chlorine on the Co sublattice at the Σ11 (113)[1-10] symmetric tilt grain boundary in fluorite CoSi2 (number of solute atoms per unit GB area = 1.07 nm⁻²) was studied in r2SCAN meta-GGA, where its shortest Cl-Co contact equals 2.27 Å, its shortest Cl-Si contact equals 2.30 Å and its normal expansion relative to the clean grain boundary equals 0.11 Å. the formation of the CFCl⁺/H⁻ ion pair in electron collisions with free CHFCl molecules was studied in B2GP-PLYP-D3(BJ)//ωB97X-D3(BJ) (remark: not checked against measurements), where its minimum energy thermochemically required for the reaction at 0 K equals 12.75 eV. Within ωB97M-V//ωB97X-D3(BJ), gaseous AlMe2(iPr) (name: isopropyldimethylaluminium) is found to have a vertical ionisation energy (VIE) of 8.85 eV and an adiabatic ionisation energy of 7.90 eV. a (001) superlattice of perovskite SrTiO3 and SrZrO3 (1 and 1 cation planes in turn, stress-free, space group Pc) was studied in HSE06 on r2SCAN+rVV10 geometries (remark: not checked against measurements), where its calculated bandgap equals 4.12 eV. The reaction Si-O + CH3OH → Si-OCH3 + H-O of one molecule with one Si-O bond in a-SiO2 (pre-reaction complex at a representative 1.62 Å Si–O bond, attacked Si coordinated by 4 O, leaving O by 2 Si at 142° to that bond) was studied in r2SCAN+rVV10 (remark: a learned potential made the glass), where its internuclear distance r between the attacked silicon and the leaving oxygen equals 1.61 Å, its Si(attacked)–O(molecule) distance equals 3.68 Å, its distance between the O of the molecule and the transferred H equals 0.97 Å and its internuclear distance r from the migrating H to the leaving-group O equals 3.59 Å. (0001)-oriented wurtzite GaN between short-circuited (110)-oriented WSi2 electrodes (8 cation planes thick, tetragonal WSi2 strained to fit the film, abrupt single-domain model, planes counted from the interface that the polarization points away from) was studied in r2SCAN+rVV10 (remark: not checked against measurements; the electrode is strained by up to 6.1%; an electrode reconstructed), where its mean QTAIM charge of the cations in cation plane 7 equals 1.61 e and its mean QTAIM charge of the cations in cation plane 8 equals 1.27 e. The reaction [S]* + AlMe2(OiPr) → Me* + [S]AlMe(OiPr)* (AlMe2(OiPr) = isopropoxodimethylaluminium) at a full inhibitor layer of butanethiol (bound by BuSH → C4H9* + S* + ½ H2; 2.7 per nm²) on bare W(110) (1.48 nm² cell) was studied in r2SCAN+rVV10 (remark: an unconfirmed saddle), where its TS bond length of the reacting Al–S pair equals 2.36 Å, its TS bond length of the reacting Al–C pair equals 2.23 Å and its TS bond length of the reacting C–W pair equals 2.52 Å. A C atom (in C7H18NSi, which has no bond to the surface; bonded to 2 H and 2 C; one of 2 alike) of reacted trimethyl(pyrrolidino)silane (turned into C7H18NSi (with H from the slab, with no bond to the surface)) on (111) face of TiN with a full O adlayer, one-third H-capped, occupying the positions of the missing next N layer (coverage 1.08 × 10¹⁴ cm⁻²) was studied in r2SCAN on r2SCAN+rVV10 geometries (remark: an idealized termination; other products may be lower), where its Bader charge on C in the ground state equals 0.03 e and its max–min spread in initial-state C 1s chemical shifts among like atoms equals 0.30 eV.